formula; space group; theory; result
AlPt3La2Si4; P-4m2; r2SCAN; "real part of the dielectric constant at a wavelength of 633 nm 3.1; imaginary permittivity ε″ at 633 nm 14"
La2NF2; P-3m1; r²SCAN+rVV10; "magnitude of C_Q(N) 0.061 MHz; highest-frequency N NQR line 0.046 MHz; electric field gradient V_zz at F 0.51 ×10²¹ V/m²; F-site field-gradient asymmetry parameter 0.00"
NpCl3F; C2/m; r²SCAN+rVV10 shifted to the HSE06 gap; "refractive index at 589 nm for light polarized at 12° to a 1.92; refractive index (589 nm, 26° from c) 1.95; n_b(589 nm) 2.01"
Zn3Pt4Ta; P4/mmm; r2SCAN; "unscreened plasma frequency 5.84 eV; rms Fermi velocity ⟨v_F²⟩^(1/2) 8.23 ×10⁵ m/s; figure of merit ρ_0λ 12.4 ×10⁻¹⁶ Ω m²; lowest plasma frequency ω_p 5.70 eV; maximum plasma energy ħω_p 6.10 eV; resistivity × MFP along the best axis 12.2 ×10⁻¹⁶ Ω m²"
InZn2AsO6; C2/c; r2SCAN; "number of 3d electrons per zinc atom in filled states 9.9; occupied Zn 3d band centre relative to the VBM -4.21 eV; number of 5s electrons per indium atom in filled states 0.5; occupied In 5s band centre relative to the VBM -5.14 eV; number of 5p electrons per indium atom in filled states 0.7; occupied In 5p band centre relative to the VBM -3.61 eV"
CmTc2O8; P-3m1; r²SCAN+rVV10; "magnitude of the Cm spin magnetic moment with spin-orbit coupling 6.14 μB; Tc-projected spin moment magnitude from a calculation with spin-orbit coupling 0.18 μB; net spin moment with SOC 5.88 μB per formula unit"
Th2BeSrN4; Cmcm; r2SCAN; volume 16.1 Å³/atom
Tl2MnSiSe4; I-42m; r²SCAN+rVV10; Mn-projected spin moment magnitude from a calculation with spin-orbit coupling 4.30 μB
VSrKSe4; P2_1/m; HSE06; computed band gap 1.81 eV
Zr9S2; I4_1/amd; r2SCAN; "real part of the dielectric constant at a wavelength of 633 nm -1.4; imaginary permittivity ε″ at 633 nm 23"
NbIrCuAl; F-43m; r2SCAN; "number of 3p electrons per aluminum atom in filled states 2.5; occupied Al 3p band centre relative to the VBM -3.77 eV"
Ba3FeO5; Fmmm; HSE06; computed band gap 0.92 eV
SrCuBi2; P4/nmm; r²SCAN+rVV10; "L* (CIELAB colour) 66; a* value 23; CIELAB b* 0.00; C*_ab 23"
RhCoGe; P4/nmm; r²SCAN+SOC; "magneto-crystalline anisotropy energy density K_MCA 0.22 MJ/m³; magnetic anisotropy energy (MAE) 0.054 meV per magnetic atom; anisotropy field 1.1 T; magnetic hardness parameter κ 1.05; theoretical maximum energy product 50 kJ/m³; spin magnetization μ₀M 0.50 T"
Ga2Mo3Ti3; Pmm2; r2SCAN; ρ × λ (worst axis) 19.6 ×10⁻¹⁶ Ω m²
SnIn5SrBa4; P-6m2; r2SCAN; density of electronic states at ε_F 0.31 per eV per atom